First-principles data

- amorphous oxide with a metal composition of In:Ga:Zn = 1:4:1, Ga atom (bonded to 5 O; 2.59 Å from the defect) at an O vacancy holding two H (charge +2; as one H on metal and a hydroxyl; the missing O was bonded to 3 Ga and 1 Zn; nearest metals Ga at 1.8 Å, Ga at 2.0 Å, Ga at 2.4 Å, Zn at 2.7 Å and Ga at 3.5 Å): r²SCAN (remark: such values missed their lab check; a learned potential made the glass; the sign means little, as η is near 1) NQCC C_Q for Ga-71 -13.6 MHz, asymmetry η_Q of the quadrupole coupling tensor 0.92
- amorphous InGaZnO₄ cooled from the melt at 3 K/ps, Ga atom (bonded to 4 O; 3.13 Å from the defect) at an O vacancy with one H 3.6 Å away (charge -1; as H on metal; the missing O was bonded to 2 In and 1 Zn; the metals nearest to the vacant site are Zn at 1.4 Å, Ga at 1.5 Å, In at 2.4 Å, Zn at 2.9 Å and Zn at 3.5 Å): HSE06 on r2SCAN geometries (remark: such values missed their lab check; a learned potential made the glass; metals trap two of the electrons, and in HSE06 such forms are almost never as stable as charge +1) NQCC C_Q for Ga-71 -13.3 MHz
- amorphous Ga2O3, Ga atom (bonded to 4 O; 3.45 Å from the defect) at an O vacancy holding one H (charge -1; as H on metal; the missing O was bonded to 3 Ga; nearest metals Ga at 1.7 Å, Ga at 1.7 Å, Ga at 2.0 Å, Ga at 3.3 Å and Ga at 3.3 Å): LAK on r2SCAN geometries (remark: such values missed their lab check; a learned potential made the glass; metals trap two of the electrons) NQCC C_Q for Ga-71 10.0 MHz
- a-GaZnO (Ga:Zn = 5:1), Ga atom (bonded to 5 O; 3.07 Å from the defect) at interstitial H (charge +1; as a hydroxyl; nearest metals Ga at 2.4 Å, Ga at 2.4 Å, Ga at 2.8 Å, Ga at 3.0 Å and Ga at 3.1 Å): LAK on r2SCAN geometries (remark: such values missed their lab check; a learned potential made the glass) NQCC C_Q for Ga-71 8.7 MHz
- a-GaZnO (Ga:Zn = 1:1), Ga atom (bonded to 4 O; 2.71 Å from the defect) at interstitial H (charge +1; as a hydroxyl; nearest metals Zn at 2.4 Å, Zn at 2.4 Å, Zn at 2.6 Å, Ga at 2.7 Å and Zn at 2.7 Å): LAK on r2SCAN geometries (remark: such values missed their lab check; a learned potential made the glass; includes a lasting rearrangement of the glass) NQCC C_Q for Ga-71 9.4 MHz
- a-InGaO (In:Ga = 1:5), Ga atom (with a share of the trapped electrons; neighbours O at 1.89, 1.95 and 1.97 Å; nearest metal Ga at 2.52 Å; 1.97 Å from the defect) at an O vacancy holding one H (charge -1; as H on metal; the missing O was bonded to 1 In and 2 Ga; nearest metals Ga at 1.3 Å, Ga at 2.0 Å, In at 2.2 Å, Ga at 3.5 Å and Ga at 3.6 Å): LAK on r2SCAN geometries (remark: such values missed their lab check; a learned potential made the glass; metals trap two of the electrons, and in HSE06 such forms are almost never as stable as charge +1; the sign means little, as η is near 1) NQCC C_Q for Ga-71 -30.9 MHz, asymmetry η_Q of the quadrupole coupling tensor 0.89
- a-GaZnO (Ga:Zn = 2:1), Ga atom (bonded to 5 O; 3.43 Å from the defect) at interstitial H (charge +1; as a hydroxyl; nearest metals Ga at 2.2 Å, Ga at 2.4 Å, Ga at 2.6 Å, Ga at 3.1 Å and Zn at 3.3 Å): LAK on r2SCAN geometries (remark: such values missed their lab check; a learned potential made the glass) NQCC C_Q for Ga-71 -8.5 MHz
- amorphous oxide with a metal composition of In:Ga:Zn = 2:3:1, Ga atom (bonded to 4 O; 1.68 Å from the defect) at an O vacancy (charge +2; the missing O was bonded to 2 Ga and 1 Zn; nearest metals Ga at 1.7 Å, Ga at 2.3 Å, Zn at 2.5 Å, Ga at 3.4 Å and Zn at 3.7 Å): LAK on r2SCAN geometries (remark: such values missed their lab check; a learned potential made the glass; includes a lasting rearrangement of the glass) NQCC C_Q for Ga-71 14.6 MHz